PBEsol gives Si: the Si(001) surface with 1 B and 1 C added, structure 0f9e2d an energy relative to the initial configuration of -1.91 eV.